Calculated properties

Calculations on Lu4SnGeTe2 in I-4, No. 82 with OFR2 (remark: doubtful: the cell and its end members may not have kept one structure) yield a mixing enthalpy with respect to I-42d Lu2GeTe and I-42d Lu2SnTe of -2.123 meV per atom.